Simulation summary

Calculations on the (110) surface of Sc3Ru2Ni (P4/mmm) (9.0 Å film) with WC yield a workfunction of 3.68 eV.
With HSE06, we obtain for a niobium-for-vanadium substitution in tetragonal zircon bismuth vanadate (1-in-6 replacement) a calculated largest gap near EF of 3.468 eV and a calculated HOMO-LUMO gap of 3.468 eV.
With PBEsol, we obtain for CdZnS2 (Pmn21) an average volume per atom of 21.8 Å³ per atom.
Calculations on a selenium-for-carbon substitution in monoclinic silver carbonate (1-in-6 replacement) with LDA (remark: doubtful: it includes the strain energy of another functional's geometry) yield a substitutional energy of 2.60 eV.
Calculations on Sn substituting for Al in NiAs-type AlAs (P63/mmc) (1 in 18) with BEEF-vdW yield an average DOS within approximately ±0.4 eV of the Fermi level of 0.207 states/eV per atom.
Calculations on intermetallic LiMnPt₂Sn₂ (P4̄m2) with HSE12s yield a magnetization M of 0.76 Bohr magnetons per atom.
With HSE06, we obtain for a neutral In-on-Te antisite in AgIn3Sb2Te2 (P-4m2) (32-atom cell, from the pure elements) (remark: doubtful: it includes the strain energy of another functional's geometry) a defect formation energy of 2.31 eV.
With LDA+U, we obtain for a silver-for-sodium substitution (site 1 of 2) in sodium lithium neptunium oxide (Na₂Li₂NpO₅) (Cm) (1-in-8 replacement) a total spin moment ms of the cell of 4 Bohr magnetons and a maximum spin magnetic moment on a single atom of 0.989 Bohr magnetons.